* gaseous RhF4, name: rhodium tetrafluoride: binary-encounter-Bethe (BEB) theory on G0W0 levels//ωB97X-D3(BJ) (remark: not checked against measurements) σ_ion (total, electron impact, 15 eV) 0.112 Å², σ_ion (total, electron impact, 20 eV) 1.47 Å², σ_ion (total, electron impact, 30 eV) 4.35 Å², σ_ion (total, electron impact, 50 eV) 7.39 Å², σ_ion (total, electron impact, 70 eV) 8.67 Å², σ_ion (total, electron impact, 100 eV) 9.31 Å²
* gallium-doped ZnSe (F-43m) with a dopant concentration of 6.9×10²⁰ atoms/cm³ (3.12% of the zinc replaced), periodic dopants in the neutral charge state, lattice vectors of the r2SCAN-relaxed undoped host: r2SCAN (remark: not checked against measurements) mean linear strain ε_lin if the fixed-cell constraint were released 0.253 %, Δa/a per unit doping concentration 3.68 Å³, calculated ΔE_g from dopant-induced strain only -0.033 eV
* perovskite SrHfO3 with 1 In for Hf and 1 interstitial H in 8 formula units, lowest arrangement found, stress-free, space group P1: DD-PBE0 on r2SCAN+rVV10 geometries (remark: not checked against measurements) calculated band gap E_g 6.15 eV
* gaseous ScH(OiPr), name: hydrido(isopropoxo)scandium: ωB97M-V//ωB97X-D3(BJ) (remark: not checked against measurements) adiabatic electron affinity EA_ad 0.63 eV
* anatase cell of 16 TiO2 units with 1 Er and 1 Ta occupying Ti positions, most stable configuration found, cell and ions fully relaxed, P1 symmetry, ideal anatase axes (a ≤ b), single-domain response at fixed strain, T = 0 K: r2SCAN+rVV10 with PBEsol's Born charges and ε∞ (remark: this method missed its lab check; the cell is polar, so this may be a frozen ferroelectric's response) effective k value along b over ±1 MV/cm 61.7, b-axis induced polarization at E = 1 MV/cm (stiffer bias polarity) 5.35 μC/cm2, stored energy density U under an electric field of 1 MV/cm in the less polarizable sense along b 2.65 J/cm³, change in polarization on applying 1 MV/cm along the softer of the ±b directions 5.40 μC/cm2, ESD at 1 MV/cm along b (softer bias polarity) 2.67 J/cm³
* amorphous In-Zn mixed oxide with a molar In-to-Zn ratio of 1:3, O vacancy holding one H (charge 0; as H on metal; the missing O was bonded to 1 In and 3 Zn; nearest metals Zn at 1.6 Å, In at 2.1 Å, Zn at 2.1 Å, Zn at 2.1 Å and Zn at 3.1 Å): HSE06 (remark: not checked against measurements; a learned potential made the glass; it may ionize in a larger cell) E(q) − [E(q+1) + E(q−1)]/2 (positive means charge state q is never stable) 0.83 eV
* Hf diffusion along the coincidence interface of Cu(111) with Ta-terminated WC-type TaN(0001), matched at 4:3 surface cells, rotated by 30°, TaN strained by -0.6% and -0.6%: r2SCAN (remark: this method missed its lab check; an idealized interface) ΔE_seg (reference: most stable solute site in bulk Cu, negative = segregation favored) -0.16 eV
* gas-phase dissociation Hf(EtCp)(NMe2)2⁺ (rearranged) → Hf(EtCp)(NMe2) + NMe2⁺ (rearranged): ωB97M-V//ωB97X-D3(BJ) (remark: not checked against measurements; spin-contaminated) ΔE of dissociation at 0 K 4.79 eV
* non-crystalline In–Ga–Zn oxide with [In]:[Ga]:[Zn] = 1:2:1, O atom (neighbours Ga at 1.75 Å (which has 3 O), Zn at 1.98 Å (4 O), In at 2.25 Å (6 O); 3.41 Å from the defect) at an O vacancy (charge +2; the missing O was bonded to 2 In and 1 Ga; nearest metals Ga at 2.4 Å, In at 2.4 Å, In at 2.4 Å, Zn at 3.0 Å and In at 3.6 Å), convolved with a 1 eV broadening function, energies calibrated on the observed peak of ZnO: LAK with a full core hole on r2SCAN geometries (remark: not checked against measurements; a learned potential made the glass) O K-edge XANES peak height (absolute cross section, peak 1 of 4) 0.53 Mb, O K-edge absorption cross section at the 2nd of 4 peaks 1.02 Mb, oxygen K-edge X-ray absorption cross section at peak 3 of 4 0.72 Mb, O K-edge absorption cross section at the 4th of 4 peaks 0.35 Mb
* the reaction CH3CH2I* → C2H5* + I* on Ir(111) precovered with 1.9 (Cp) per nm², 1.61 nm² cell: RPBE//rev-vdW-DF2 (remark: the layer has a lower arrangement that the search missed; any barrier to entering the layer is left out; further bonds break past the saddle) apparent activation barrier, referenced to the gas-phase reactant 0.64 eV
* Hf diffusion along the Σ5 (210)[001] symmetric tilt grain boundary in fcc Rh: r2SCAN (remark: this method missed its lab check) energy difference between substitutional Hf and the most stable state of Hf there 0.00 eV, E(Hf_Rh + V_Rh pair) − E(most stable Hf state there) 0.34 eV, relative energy of the Hf interstitial or interstitialcy, referenced to the most stable Hf state there 1.02 eV
* amorphous In-Zn mixed oxide with a molar In-to-Zn ratio of 1:1, In atom (bonded to 6 O; to 5 O without the defect; 3.80 Å from the defect) at an O vacancy (charge 0; the missing O was bonded to 4 In; nearest metals In at 1.4 Å, In at 2.0 Å, In at 2.4 Å, In at 2.5 Å and Zn at 3.3 Å): LAK on r2SCAN geometries (remark: such values missed their lab check, which had only other elements; a learned potential made the glass; the sign means little, as η is near 1) ¹¹⁵In nuclear quadrupole coupling constant (C_Q) 173 MHz
* HF2⁻-mediated Al–N bond breaking with NH4⁺ participation in the AlN model compound Al(OH)2(H2O)-NHAl(OH)2(H2O) in water, 3 additional explicit water molecules, 1 M preassociated etchant, incoming ligand binds to the metal first: ωB97M-V/SMD//B3LYP-D4 (remark: this method missed its lab check; includes the metal's uptake of water; the metal may hold too few waters; forms with a further bridge, which can be much lower, were left out) electronic energy of transition state 1 (aluminum–fluorine bond formation) referenced to the infinitely separated reactants -96.1 kJ/mol
* amorphous SiO2 with 4.1 OH per nm², reaction O-H* + Si3H8 → O-SiH2(SiH3)* + SiH4 (first ligand exchange), 1.45 nm² cell: HSE06-D3(BJ)//r2SCAN+rVV10 (remark: r2SCAN+rVV10 missed its lab check on barriers; one patch of a glass that a learned potential made) E_a (from the adsorbed state) 1.94 eV, energy of the transition state with respect to the infinitely separated reactants 1.09 eV, E_a,rev (from adsorbed products) 2.40 eV, overall activation energy (maximum energy increase from any state to any later state, including desorption) 1.94 eV
* isolated Cr adatom on Ru(0001) at an A step (square microfacet): transition-state theory on RPBE with PBEsol's prefactor (remark: the same calculation in r2SCAN+rVV10 missed its lab check on barriers; functionals disagree on its spin; the prefactor is assumed, and may be tenfold off) rate constant k(25 °C) per path for descent of the step by the exchange mechanism 120000 s⁻¹, rate constant k(100 °C) per path for descent of the step by the exchange mechanism 4.8e+06 s⁻¹, rate constant k(250 °C) per path for descent of the step by the exchange mechanism 3.1e+08 s⁻¹, rate constant k(400 °C) per path for descent of the step by the exchange mechanism 3.2e+09 s⁻¹
* Si(111):F with a single F on every topmost Si atom, surface Si atom (bonded to 3 Si, and to Cl of the adsorbate; 1.6 Å below the adsorbate-free surface's top heavy atom) beside reacted ZrCl4 (split into Cl3FZr (with F from the slab, on F) and Cl (on Si)), surface concentration Γ = 0.87 nm⁻²: PBEsol ΔSCF on r2SCAN+rVV10 geometries (remark: its lab check passed, but had no case like this; an idealized termination; other products may be lower) Si 2p3/2 binding energy (referenced to the vacuum level of the adsorbate-free surface, calibrated to one measured line) 106.73 eV, Si 2p3/2 BE shift from the substrate signal 0.67 eV